With r²SCAN+rVV10, we obtain for the Al(110) surface carrying 6.7 adsorbed fluorine atoms per nm², with no termination before adsorption (periodic surface cell, 0.90 nm² in area) (remark: a rebuilt layer, which a real surface needn't reach; from a provisional projection) a mean ICOHP of the intact back bonds to Al before the modification (surface Al bonded to 1 F of the added atoms) of -2.07 eV and a mean ICOHP of the intact back bonds to Al after the modification (surface Al bonded to 1 F of the added atoms) of -2.00 eV.